{"formula": "initially bare Si(111), with adatoms and rest atoms (2×2), after adsorbing 3.9 H per nm²", "case": "removal of one surface atom as SiH(g), 1.53 nm² cell", "xc": "HSE06//r2SCAN+rVV10", "remark": "not checked against measurements; an upper bound", "lowest removal energy found among the sites, with any ligands supplied by the surface [eV]": 4.72}
{"formula": "Ti5Si3", "sg": "P63/mcm", "case": "Co migration by the vacancy mechanism, on Ti's site, paired with a vacancy of Ti", "xc": "optB86b-vdW on r2SCAN geometries", "remark": "the same calculation in r2SCAN missed its lab check", "extrinsic diffusion activation energy (fixed vacancy concentration) [eV]": 2.46}
{"formula": "wurtzite gallium nitride", "case": "Niᵢ, isotropic average, defect density 1e20 cm-3, +2 charge state, 2 unpaired spins, electron-phonon scattering not included", "xc": "PBEsol (partly with r2SCAN force constants) + T-matrix and Boltzmann transport", "remark": "the same calculation in r2SCAN missed its lab check on dopants that give free carriers; the defect's scattering is probably a little low; leaves out scattering by the defect's spin or reorientation", "κL reduction at 300 K [%]": 53, "300 K thermal resistivity rise due to defects [m K/kW]": 5.1}
{"formula": "gaseous FeI(CO)4", "case": "name: tetracarbonyliodoiron", "xc": "ωB97X-D3(BJ)", "interatomic distance d(Fe-I) [Å]": 2.535, "shortest distance from the central iron atom to a ligand carbon atom [Å]": 1.833, "largest Fe–C separation between centre and ligand [Å]": 1.865, "C-Fe-C bond angle (min.) [deg]": 93, "maximum bond angle θ(C-Fe-C) [deg]": 169, "θ_min(C–Fe–I) [deg]": 85}
{"formula": "bilayer PtSe₂ stacked AbC AcB with one layer rotated in plane by 180°", "case": "stacking listed bottom to top, anions in uppercase, symmetric dual-gate doping, electronic temperature 300 K, fixed atomic positions, step = top minus bottom vacuum potential, both extrapolated to the midplane between the outermost atoms", "xc": "rev-vdW-DF2", "remark": "the same calculation in r2SCAN+rVV10 missed its lab check", "potential step at a hole density of 3×10¹³ cm⁻² [mV]": 81.7, "potential step at a hole density of 1×10¹³ cm⁻² [mV]": 83.6, "potential step at a hole density of 0.3×10¹³ cm⁻² [mV]": 84.4, "step in electrostatic potential with no mobile charge carriers [mV]": 84.7, "potential step ΔV at 0.3×10¹³ cm⁻² electron doping [mV]": 83.7, "potential step ΔV at 1×10¹³ cm⁻² electron doping [mV]": 81.3}
{"formula": "amorphous mixed oxide of indium, gallium and zinc in the atomic proportions 1:1:2", "case": "O atom (bonded to 1 Ga and 3 Zn; 3.93 Å from the defect) at interstitial H (charge -1; as H on metal; nearest metals Zn at 1.7 Å, In at 1.9 Å, Zn at 2.3 Å, Zn at 2.9 Å and Ga at 3.1 Å)", "xc": "HSE06 on r2SCAN geometries", "remark": "such values missed their lab check; a learned potential made the glass; usually not the lowest form at this charge; includes a lasting rearrangement of the glass; the sign means little, as η is near 1", "¹⁷O quadrupole coupling C_Q (eQV_zz/h) [MHz]": -2.55}
{"formula": "the aqueous conversion of [NbOCl(OH)2(H2O)2] (distorted octahedral, singlet) to [NbOCl(OH)2(H2O)] (trigonal bipyramidal, singlet)", "case": "balanced by liquid water", "xc": "PBE0-D3(BJ)/SMD//B3LYP-D4 with no outer waters", "remark": "not checked against measurements", "change in standard Gibbs free energy at 25 °C [kJ/mol]": 13.2}
{"formula": "rhodium aluminide", "sg": "Pm3̄m", "case": "free-standing (110) slab, 0.21 nm thick,, 1-atomic-layer slab, [001] transport direction, 300 K", "xc": "PBEsol on rescaled r2SCAN geometries", "remark": "not checked against measurements", "ballistic conductance normalised to width [G₀/nm]": 4.00, "ballistic conductance per unit area [×10¹⁵ S/m²]": 1.48, "ratio of ballistic conductance per cross-sectional area to that of the bulk": 3.06, "ratio of electrical conductivity to that of the bulk for a common constant relaxation time": 1.68, "relative contribution of the majority spin channel to the total ballistic conductance [%]": 25}